Computed values

- Cu2 Ge1 Hg1 S2 Te2 in Fmm2: DFT-HSE06 (remark: doubtful) calculated min. direct gap 0.479 eV